Simulation summary

HSE06 on r2SCAN geometries gives an O atom (bonded to 1 In, 1 Ga and 1 Zn; 3.05 Å from the defect) at interstitial H (charge +1; as a hydroxyl; nearest metals In at 2.6 Å, In at 2.8 Å, In at 2.9 Å, In at 3.0 Å and Ga at 3.1 Å) in amorphous In-Ga-Zn oxide (In:Ga:Zn = 2:2:1) (remark: such values missed their lab check; a learned potential made the glass; the sign means little, as η is near 1) a quadrupole coupling C_Q of ¹⁷O of -4.82 MHz.